VASP (PBE) and PyCCE gives NV⁻ in diamond with cap Ge and side Ge at (+1, +1, 0)% strain, 0.57% ¹³C an average number of nuclear-spin memories per center of 0.150, an inhomogeneous spin coherence time of 4.08 µs and a Hahn-echo coherence time T_2 of 1.70 ms.

Our DFT code (PBE, 216 sites) and PyCCE predicts that NV⁻ in 3C-SiC with cap Ge, 1.3% ¹³C and 4.7% ²⁹Si has an average number of nuclear-spin memories per center of 0.707, an inhomogeneous spin coherence time of 0.565 µs and a Hahn-echo coherence time T_2 of 1.36 ms.